{"compound": "monoclinic MoAmO5", "space_group": "P2_1/c, no. 14", "method": "DFT-r2SCAN", "field gradient Vzz (Mo) [×10²¹ V/m²]": 2.82, "field gradient's asymmetry (Mo)": 0.53, "quadrupole coupling size (Mo) [MHz]": 1.50, "highest NQR line (Mo) [MHz]": 0.429}
{"compound": "HgRu2O6", "space_group": "P-31m", "method": "DFT-r2SCAN", "field gradient Vzz (Ru) [×10²¹ V/m²]": 3.66, "field gradient's asymmetry (Ru)": 0.58, "quadrupole coupling size (Ru) [MHz]": 40.7, "highest NQR line (Ru) [MHz]": 11.5, "field gradient Vzz (O) [×10²¹ V/m²]": -6.64, "field gradient's asymmetry (O)": 0.30}
{"compound": "orthorhombic ZnNiCrO9P2", "space_group": "Pnma, no. 62", "method": "r2SCAN+U shifted to the HSE06 gap", "refractive index at 589 nm (along a)": 1.92, "refractive index at 589 nm (along b)": 1.84, "refractive index at 589 nm (along c)": 2.08}
{"compound": "La3Ru2Sn2", "space_group": "Immm", "method": "DFT-r2SCAN", "wavelength (dip in reflectance) [nm]": 500, "reflectance (dip in reflectance) [%]": 44}
{"compound": "orthorhombic SrFrAt3", "space_group": "Cmcm, no. 63", "method": "r2SCAN+rVV10", "volume [Å³ per atom]": 51}
{"compound": "hexagonal NiLa2", "space_group": "P-62m, no. 189", "method": "DFT-r2SCAN", "colour CIELAB (L*)": 81, "colour CIELAB (a*)": -2, "colour CIELAB (b*)": 3, "colour CIELAB (C*)": 4}
{"compound": "ScNiRu", "space_group": "Imma", "method": "DFT-r2SCAN", "bulk modulus [GPa]": 179}
{"compound": "monoclinic C14H16N2S2", "space_group": "P2_1/c, no. 14", "method": "r2SCAN + SOC", "valence spin splitting [meV]": 0.00, "valence spin splitting coefficient α [eV Å]": 0.00, "conduction spin splitting [meV]": 0.00, "conduction spin splitting coefficient α [eV Å]": 0.00}